We ran r²SCAN on a-Sn0.49Si0.28In0.23O1.89 (remark: a learned potential made the glass) and found that its static k value is 11.1. When amorphous Nb67La33 oxide is calculated with r²SCAN with HSE06's shift (remark: a learned potential made the glass), the calculated Tauc bandgap Eg is 4.45 eV and the refractive index at a wavelength of 633 nm is 2.125.